We ran TASK on Cd3ZnTe3S (Pmm2) and found that its reciprocal of the direction-averaged inverse hole effective mass is 0.502 mₑ.

We ran DFT (r2SCAN) on CaBePH (No. 156) and found that its reciprocal of the direction-averaged inverse hole effective mass is 0.447 mₑ.